HSE06 predicts that vanadium at the Y position in cubic O3Y2 in Ia-3, no. 206 (on the Y site with 6 O neighbours at a mean 2.28 Å, net spin 0 μB at charge +2 and 1 μB at charge +1) has a (2+/1+) level relative to the valence band maximum of 1.99 eV and a (2+/1+) level's depth below the conduction band minimum of 3.67 eV.
r²SCAN gives substitutional Cd (Cd_Si) in diamond cubic Si in Fd-3m, no. 227 (net spin 3 μB at charge +1 and 2 μB at charge 0) (remark: the spin is unsure; one charge would lose its carrier to a band; this method missed its lab check) a (1+/0) level relative to the valence band maximum of 0.00 eV and a (1+/0) level's depth below the conduction band minimum of 0.78 eV.
HSE06 gives Gd at the Hf position (Gd_Hf) in m-HfO2 (remark: the host's gap may be too narrow; not checked against measurements; 4f levels left out) a (1+/1−) level relative to the valence band maximum of 0.81 eV and a (1+/1−) level's depth below the conduction band minimum of 4.92 eV.
DD-RSH-CAM gives Sn on Zn's site in MgZnSe2 in P-4m2 (an ordered alloy) a (2+/1+) level relative to the valence band maximum of 1.83 eV, a (2+/1+) level's depth below the conduction band minimum of 1.92 eV, a (1+/0) level relative to the valence band maximum of 2.13 eV and a (1+/0) level's depth below the conduction band minimum of 1.62 eV.
r2SCAN+rVV10 with HSE06 band edges gives Bi on Se's site in 2H-MoSe2 in P63/mmc (remark: spin-orbit coupling matters here, and is left out; this method missed its lab check) a (0/1−) level relative to the valence band maximum of 0.31 eV and a (0/1−) level's depth below the conduction band minimum of 1.08 eV.
PBEsol on r2SCAN geometries predicts that an Rh atom dissolved interstitially in amorphous TiSi2O6 (mean over cells' lowest sites) (remark: not checked against measurements; a learned potential made the glass) has a (3+/2+) level relative to the valence band maximum of 0.86 eV and a (0/1−) level relative to the valence band maximum of 2.67 eV.
PBEsol on r2SCAN geometries predicts that an extra Y atom in porous OSG (SiCOH) with CH3:Si = 2:3 (mean over cells' lowest sites) (remark: not checked against measurements; the glass is a bond-switching model) has a (2+/1+) level relative to the valence band maximum of 0.77 eV and a (1+/0) level relative to the valence band maximum of 4.54 eV.
HISS gives a missing Ga atom (v_Ga) in zinc-blende GaSb (net spin 1 μB at charge -2 and 0 μB at charge -3) (remark: this method missed its lab check) a (2−/3−) level relative to the valence band maximum of 0.57 eV and a (2−/3−) level's depth below the conduction band minimum of 0.51 eV.